rutile-type NiF₂ was studied in GGA-PBEsol, where its unit-cell edge length a equals 4.637 Å, its unit cell dimension c equals 3.043 Å, its density equals 4.908 g/cm^3 and its average nearest-neighbor distance equals 1.984 Å. In experiments on it, a = 4.651, c = 3.084 Å (tetragonal) and the density is 4.7 g/cm³ (tetragonal).
La₃Ag₃Sb₄ [I4̄3d] was studied in HSE, where its theoretical energy gap equals 0.8 eV.
In₄N₂PAs [Pmm2] was studied in r²SCAN, where its average volume per atom equals 21 Å³/atom.
Within PET-OMAD-S (machine-learned potential), Ga₃Al₃P₄As₂ [P3m1] (remark: without LO-TO splitting) is found to have a highest-frequency Γ mode without LO–TO splitting of 448 cm⁻¹.
Hf₂PdC [Cmcm] was studied in SevenNet-l3i5 (machine-learned potential), where its lowest optical phonon frequency at Γ (imaginary shown as negative) equals 31.16 cm⁻¹.
GeSb₂Te₄ [R3̄m] (under biaxial strain of +1.5% in the (0001) plane) was studied in r²SCAN, where its lattice strain perpendicular to the (0001) planes equals -1.700 %.
BaSrCa2Se8 [P422] was studied in GGA-PBEsol (remark: doubtful: two programs disagree under PBEsol), where its m_e* equals 0.42 m_e.
Sc₅Sb [Cmmm] (at a pressure of 2 GPa) was studied in GGA-PBEsol, where its average volume per atom equals 22 Å³/atom.
BeP₂ [P2₁/c] (under biaxial strain of -0.5% in the (010) plane) was studied in GGA-PBEsol (remark: doubtful), where its m_e* equals 0.44 m_e.
Fe₂AgGa₃ [P4/mmm] (in the Fe₂AgAl₃ lattice) was studied in PBEsol+DMFT, where its highest long-lived on-site d-electron moment in the paramagnetic (PM) phase equals 0.518 μ_B, its maximum equal-time d-shell moment equals 1.765 μ_B and its effective mass enhancement equals 1.642.
Ga3AlBP5 [R3m] was studied in BEEF-vdW, where its ΔE_f equals -0.3 eV/atom.
Gd₂CuO₄ [I4/mmm] (at a pressure of 2 GPa) was studied in PBEsol+DMFT, where its highest long-lived on-site d-electron moment in the paramagnetic (PM) phase equals 0.203 μ_B, its maximum equal-time d-shell moment equals 0.783 μ_B and its effective mass enhancement equals 1.877.